{"formula": "orthorhombic Ti5Bi2As2", "sg": "Cmce", "xc": "r2SCAN", "ρλ along the worst axis [×10⁻¹⁶ Ω m²]": 39.9}
{"formula": "tetragonal NbPt8", "sg": "I4/mmm", "xc": "r2SCAN", "CIELAB lightness L*": 84, "CIELAB a*": 0.00, "b*": -2, "chroma (C*ab)": 2}